At the r2SCAN with hybrid band edges level, a-Si$_{0.8}$Tm$_{0.2}$O$_{1.9}$/4H-SiC (remark: a learned potential made the glass; 4f levels left out) shows a hole injection barrier of 3.089 eV.
At the r2SCAN+rVV10 level, a film of YF$_{3}$(010) [Pnma] on W(110) [Im$\bar{3}$m] (remark: an idealized interface; this method failed its lab check) shows an inverse interface capacitance 1/C$_{i}$ (ions relaxed) of 0.4 m²/F and an EOT increase with ions allowed to relax of 0.1 Å.
According to r2SCAN with HSE06 band edges, the Rh$_{2}$Si–Ge(001) interface has a Schottky barrier height for electrons of 0.62 eV and a Schottky barrier height for holes of 0.03 eV.
At the r2SCAN+rVV10 level, the Pd(111)–Si$_{2}$N$_{2}$O(010) (sinoite type) interface (remark: this method failed its lab check) shows a separation work of 2.10 J/m2, a work of adhesion (limited to the metal's work of cohesion) of 2.10 J/m2 and a contact angle θ of 84 deg.
According to r2SCAN+rVV10, Pca21 HfO2(100) on P41212 SiO2(001) has a closest atomic contact across the interface of 1.63 Å and an interface dipole potential step ΔV of -0.40 eV.
According to r2SCAN+rVV10, a film of PrMg(100) [Pm$\bar{3}$m] on PbI$_{2}$(0001) [P6$_{3}$mc] [4H polytype] (remark: this method failed a lab check: work of separation) has an ideal work of separation (W$_{sep}$) of 1.21 J/m2.
According to r2SCAN+rVV10, P63/mmc Cr2AlC(0001) on Pnma Ca2Ge(011) (remark: this method failed a lab check: work of separation) has an ideal work of separation (W$_{sep}$) of 2.25 J/m2.
According to r2SCAN+rVV10 with HSE06 band edges, F-43m ZnTe(100) on F-43m GaSb(100), fit 2 has a valence-band offset (ZnTe minus GaSb) of -0.51 eV. Experimentally, the interface of GaSb with ZnTe has a valence band offset of 0.34 eV (GaSb's edge is the higher, (110) face, crystalline ZnTe on GaSb(110), photoemission).
According to r2SCAN+rVV10, a film of MnSb(10$\bar{1}$0) [P6$_{3}$/mmc] on Ti$_{9}$Se$_{2}$(010) [Pbam] has an ideal work of separation (W$_{sep}$) of 1.77 J/m2 and a closest atomic contact across the interface of 2.62 Å.
According to r2SCAN+rVV10, a film of Hf$_{2}$S(0001) [P6$_{3}$/mmc] on SrZrO$_{3}$(001) [Pnma] (remark: this method failed a lab check: work of separation) has an ideal work of separation (W$_{sep}$) of 2.49 J/m2.
According to r2SCAN+rVV10, a film of TiGe$_{2}$(111) [Fddd] on AlInAs$_{2}$(100) [P$\bar{4}$m2] [zincblende (110)] has a closest atomic contact across the interface of 2.41 Å and an interface dipole potential step ΔV of -0.07 eV.
At the r2SCAN+rVV10 level, a film of HoRh(110) [Pm$\bar{3}$m] on NiS(02$\bar{2}$1) [R3m] shows an ideal work of separation (W$_{sep}$) of 2.90 J/m2, a closest atomic contact across the interface of 2.35 Å and a contact potential V$_{c}$ of -1.71 eV.
According to r2SCAN+rVV10 with HSE06 band edges, Y(10$\bar{1}$0)/single-layer h-BN has a Schottky barrier height for electrons of 1.314 eV and a Schottky barrier height for holes of 4.307 eV.
At the r2SCAN+rVV10 with HSE06 band edges level, P63/mmc NiSb(10-11) on Imma Zn2SnO4(001) [spinel (100)] (remark: this method failed a lab check: a barrier's change between two metals on one substrate) shows a Schottky barrier height for electrons of 0.21 eV and a Schottky barrier height for holes of 2.60 eV.
According to DFT-HSE06, CdS(110) [F$\bar{4}$3m] on top of AlInP$_{2}$(100) [P$\bar{4}$m2] [zincblende (110)] (remark: not checked against measurements) has a valence-band offset (CdS minus AlInP$_{2}$) of -0.96 eV and a conduction-band offset (CdS minus AlInP$_{2}$) of -1.03 eV.
According to r2SCAN+rVV10, a film of ZnS(10$\bar{1}$0) [P6$_{3}$mc] [4H polytype] on AlInP$_{2}$(100) [P$\bar{4}$m2] [zincblende (110)] has an ideal work of separation (W$_{sep}$) of 0.60 J/m2, a closest atomic contact across the interface of 2.33 Å and an interface dipole potential step ΔV of 0.41 eV.
According to r2SCAN+rVV10, a film of Al$_{2}$O$_{3}$(100) [C2/m] on InGa$_{3}$N$_{4}$(010) [Cm] [wurtzite (11-20)] has an ideal work of separation (W$_{sep}$) of 0.78 J/m2, a closest atomic contact across the interface of 2.03 Å and an interface dipole potential step ΔV of 0.38 eV.
At the DFT-r2SCAN level, the HfSi–ZnO(10$\bar{1}$0) interface shows an interfacial energy per unit area (γ$_{int}$) of -0.02 J/m2.
According to r2SCAN+rVV10 with HSE06 band edges, KI(100) [Fm$\bar{3}$m] on top of BaTe$_{3}$(001) [P$\bar{4}$2$_{1}$m] has a valence-band offset (KI minus BaTe$_{3}$) of -0.19 eV and a conduction-band offset (KI minus BaTe$_{3}$) of 3.14 eV.
According to r2SCAN+rVV10, Mg(0001) on Si-ended RuSi(111) (caesium chloride structure) has a separation work of 1.94 J/m2, a work of adhesion (limited to the metal's work of cohesion) of 1.33 J/m2, a contact angle θ of 0 deg and an equilibrium interface separation d$_{eq}$ of 1.76 Å.
According to DFT-r2SCAN, the TiSb$_{2}$–GaN(000$\bar{1}$) interface has an interfacial energy per unit area (γ$_{int}$) of 0.40 J/m2.
According to r2SCAN+rVV10 with HSE06 band edges, C2/c Li3TaO4(20-1) on P-421m BaTe3(100) has a valence-band offset (Li$_{3}$TaO$_{4}$ minus BaTe$_{3}$) of -3.08 eV and a conduction-band offset (Li$_{3}$TaO$_{4}$ minus BaTe$_{3}$) of 1.69 eV.
According to DFT-r2SCAN, Ti3AlC2 on AlGaN2(10-10) has an interfacial energy per unit area (γ$_{int}$) of -1.91 J/m2.
According to a dielectric-dependent hybrid + SOC, the Y$_{0.5}$Bi$_{0.5}$Sc$_{0.5}$In$_{0.5}$O$_{3}$/KNbO$_{3}$ heterojunction, strained to Y$_{0.5}$Bi$_{0.5}$Sc$_{0.5}$In$_{0.5}$O$_{3}$ (001) has a valence-band offset (Y$_{0.5}$Bi$_{0.5}$Sc$_{0.5}$In$_{0.5}$O$_{3}$ minus KNbO$_{3}$) of 0.520 eV, a calculated energy gap of Y$_{0.5}$Bi$_{0.5}$Sc$_{0.5}$In$_{0.5}$O$_{3}$ of 4.330 eV and a calculated energy gap of KNbO$_{3}$ of 2.846 eV.